Simulation summary

We ran LAK on r2SCAN geometries on a Ga atom (bonded to 4 O; 3.17 Å from the defect) at an O vacancy (charge +2; the missing O was bonded to 1 Ga and 2 Zn; nearest metals Ga at 1.8 Å, Zn at 2.1 Å, Zn at 2.2 Å, Ga at 3.2 Å and Zn at 3.5 Å) in amorphous gallium zinc oxide with an atomic Ga:Zn ratio of 1:1 (remark: such values missed their lab check; a learned potential made the glass) and found that its ⁷¹Ga QCC (C_Q) is 31.1 MHz.

When a Ga atom (bonded to 4 O at 1.80 to 1.89 Å) in low-density amorphous structure of InGaZnO4 at 5.24 grams per cubic centimetre (defect-free, quenched sample 5) is calculated with r2SCAN (remark: such values missed their lab check; a learned potential made the glass), the ⁷¹Ga QCC (C_Q) is -14.7 MHz and the η_Q is 0.69.